Task: estimate the r2SCAN+rVV10 result for 4-atom Mg cluster on the Ag(111) surface (energetically best arrangement flat on the substrate).
Answer: shortest Mg-Mg distance within the cluster 3.09 Å, shortest distance to a surface Ag atom 2.66 Å, net Bader charge on the cluster 3.54 e, net Hirshfeld spin moment on the cluster 0.0 μB and adhesion energy against the free cluster frozen in this shape (positive if bound) 5.82 eV

Q: What does r2SCAN on HSE06 geometries give for Ca on Al's site next to N on O's site in alpha-Al2O3 (R-3c) (charge -1, spin 1/2, about C1 symmetry, nucleus: O with 4 Al at 1.85 to 1.99 Å, 2.59 Å from the atom with the most spin)?
A: The quadrupole coupling eQVzz/h of ¹⁷O is 2.20 MHz and the net spin on the atom (in its Voronoi cell) is 0.043 electrons.

Task: estimate the r2SCAN ΔSCF result for the O atom (of those within 4 Å) whose 1s level changes most at an O vacancy holding one H (charge -1; with two electrons trapped on metals) in amorphous ternary oxide containing indium and gallium in a mole ratio of 2 to 1 (remark: not checked against measurements; a learned potential made the glass; most sites may ionize in a larger cell; some sites aren't minima in HSE06; some sites include a lasting rearrangement of the glass; most sites are probably less stable than at charge +1).
Answer: scatter (1σ) of the core-level O 1s binding-energy shift (over 23 sites) 0.42 eV

Q: What does r2SCAN+rVV10 give for the etch step (*O)TiF3 + HF(g) + H2O(g) → *OH + H2O(g) + TiF4(g) (HF breaking the last Ti-O back bond, with H2O as the proton's relay; once the site has reacted with 2 HF; Ti in place of the reacting Si atom; the site also has a dative bond to *OH) on α-cristobalite SiO2(101) with 4.9 single silanols per nm² (1.63 nm² cell) (remark: the saddle covers only a later part of the step)?
A: The zero-point correction to the activation barrier (from the adsorbed state) is -0.01 eV.

Q: What does DFT-HSE06 give for a Hf dopant on a Zr site (Hf_Zr) in ferroelectric orthorhombic ZrO2 (remark: a further charge may be stable)?
A: The only stable charge is 0.00 e.

Q: What does DD-r2SCAN give for a Bi dopant on an Y site (Bi_Y) in bixbyite Y2O3 (ground-state structure at each charge state q) (remark: not checked against measurements)?
A: The relaxation volume (charge -2, Fermi level at the valence band top) is 16.4 Å³, the relaxation volume (charge -2, Fermi level at the conduction band bottom) is 7.0 Å³, the slope of the formation energy with tensile biaxial strain in the (001) plane (charge -2, Fermi level at the valence band top, minimum over orientations) is -168 meV/%, the slope of the formation energy with tensile biaxial strain in the (001) plane (charge -2, Fermi level at the valence band top, maximum over orientations) is -154 meV/%, the slope of the formation energy with tensile strain under uniaxial stress along [110] (charge -2, Fermi level at the valence band top, minimum over orientations) is -81 meV/% and the slope of the formation energy with tensile strain under uniaxial stress along [110] (charge -2, Fermi level at the valence band top, maximum over orientations) is -46 meV/%.

Task: estimate the harmonic transition-state theory on RPBE//rev-vdW-DF2 result for the reaction CoCp(CO)2* → CoCp(CO)* + CO* on Si-terminated CoSi2(111) precovered with 8.1 Cl per nm² (surface cell area 1.49 nm²) (remark: the surface itself rearranges; may be too fast, as any rise to the separated fragments isn't counted).
Answer: log10 of the reaction probability per collision from the gas (300 °C, if the layer doesn't block it) -20.1

Task: estimate the r2SCAN+rVV10 result for one triplet O2 molecule in amorphous Y2Si2O7 (at one cell's lowest site, centred 2.59 Å from the nearest atom of the undisturbed glass, closest contact O to O 2.69 Å) (remark: not checked against measurements; a learned potential made the glass; the search can miss sites where the gas takes an electron or reacts).
Answer: solution energy (from the free gas, negative if bound) 0.00 eV and zero-point correction to the solution energy 0.04 eV

Q: What does DFT-HSE06 give for Al on Sc's site next to N on O's site in cubic Sc2O3 (Ia-3) (in its lowest form at each charge) (remark: the supercell may bias an open shell's anisotropy; not checked against measurements)?
A: The slope of the formation energy with tensile biaxial strain in the (001) plane (charge +2, Fermi level at the valence band top, minimum over orientations) is -61 meV/%, the slope of the formation energy with tensile biaxial strain in the (001) plane (charge +2, Fermi level at the valence band top, maximum over orientations) is 122 meV/%, the slope of the formation energy with tensile strain under uniaxial stress along [110] (charge +2, Fermi level at the valence band top, minimum over orientations) is -70 meV/% and the slope of the formation energy with tensile strain under uniaxial stress along [110] (charge +2, Fermi level at the valence band top, maximum over orientations) is 84 meV/%.

Q: What does r2SCAN+rVV10 give for the reaction Br* + H* → HBr(g) (recombinative desorption) at an adatom and the nearest rest atom (Ge-Br and Ge-H) on otherwise clean Si(111)-2×2 with adatoms (1.54 nm² supercell)?
A: The zero-point correction to the reaction energy (to the separated products) is -0.08 eV.

Task: estimate the r2SCAN+rVV10 result for InMe3 adsorbed on β-Si3N4(0001) with 6.0 Si-H and 6.0 NH per nm² (coverage 0.67 per nm², intact).
Answer: net Bader charge on the adsorbate -0.05 e and vacuum level shift on adsorption 0.34 eV

Task: estimate the r2SCAN-D4//ωB97X-D3(BJ) result for the precursor complex in the gas-phase ligand metathesis of ReF6 with TiCl4 giving ReClF5 and TiCl3F (doublet state) (remark: not checked against measurements; strong spin-orbit coupling is left out).
Answer: enthalpy at 298 K relative to the separated reactants -8.1 kJ/mol

Q: What does rev-vdW-DF2 give for the reaction Si2H6* → SiH3SiH2* + H* on Si-terminated Mo3Si(110) precovered with 5.9 I per nm² (1.35 nm² cell) (remark: this method missed its lab check on clean surfaces' barriers; getting through the layer probably has a higher barrier; it binds differently on the clean surface)?
A: The energy of the transition state less that on the clean surface, both relative to the gas is 1.55 eV.

Task: estimate the r2SCAN+rVV10 result for one NH3 molecule in amorphous SiOₓ with x = 1.5 (modelled as Si44O66) (at one cell's bottleneck, in a ring of 9 Si and 6 O atoms, centred 1.85 Å from the nearest atom of the undisturbed glass, closest contact H to O 1.90 Å, at the transition state) (remark: the glass is a bond-switching model; for the intact gas, which may also react with the glass).
Answer: harmonic wavenumber of the guest with the glass held still (highest mode) 3570 cm-1, harmonic wavenumber of the guest with the glass held still (2nd highest mode) 3550 cm-1, harmonic wavenumber of the guest with the glass held still (3rd highest mode) 3460 cm-1, harmonic wavenumber of the guest with the glass held still (4th highest mode) 1670 cm-1, harmonic wavenumber of the guest with the glass held still (5th highest mode) 1630 cm-1 and harmonic wavenumber of the guest with the glass held still (6th highest mode) 1230 cm-1

Q: What does DFT-r2SCAN give for a silicon vacancy close to the Si(001)/Si2N2O interface (0.9 Å into the Si from interface 2, at a site bonded to 1 N + 1 O + 2 Si, Fermi level at the VBM of Si, against Si) (remark: one site in one model; not checked against measurements)?
A: The formation energy (charge +1) is 2.70 eV.

Task: estimate the DFT-HSE06 result for an O-vacancy defect near the SiO2/Si0.25Ge0.75(001) interface, Si0.25Ge0.75 strain-free (layer: amorphous SiO2, distance from interface 2: 5.6 Å, bonded atoms: 2 Si) (remark: one site in one model).
Answer: net spin moment (charge state 0) 0.00 μB and shortest distance across the vacancy, Si-Si (charge state 0) 2.45 Å